IrCo2AgAl4 (space group No. 5) / PBEsol / mass density: 8.432 g cm⁻³ / mean distance to the closest neighbouring atom: 2.522 Å / a-axis lattice constant: 7.199 Å / b: 12.64 Å / length of lattice vector c: 7.199 Å / β angle of the conventional unit cell: 108.5 degrees
Sr2TaPt4Si3 (space group No. 115) / r2SCAN / elastic constant C33: 184.2 GPa / elastic constant C44: 61.29 GPa / Poisson's ratio (Voigt–Reuss–Hill average): 0.349 / polycrystalline longitudinal sound velocity: 4.292 km s⁻¹ / speed of sound (shear waves, polycrystal): 2.064 km s⁻¹ / Debye temperature derived from elastic moduli: 258.9 K
AgI3 (space group No. 166) / PBEsol / elastic constant C11: 26.07 GPa / elastic constant C12: 15.34 GPa / elastic constant C13: 25.17 GPa / elastic constant C33: 100.9 GPa / elastic constant C44: -2.51 GPa
SrNiAl2 (space group No. 63) / r2SCAN / heat of formation: -0.45 eV atom⁻¹
MnP-type PdSi, at 4.5 GPa / HSE06 / N(E) within ~0.2 eV of E_F: 0.188 states/eV per atom
IrNi7 (space group No. 225) / PBEsol+DMFT / maximum instantaneous local moment of a d shell: 1.049 μB
MgCoNi3O8 (space group No. 166), +3% biaxial strain in the (11-20) plane / r2SCAN / N(E) within ~0.4 eV of E_F: 0.643 states/eV per atom / E_strain: 12.77 meV/atom / average in-plane stress (tensile positive): 6.522 GPa
TaRu2 (space group No. 181), at 4 GPa / PBEsol / volume per atom: 14.8 A^3/atom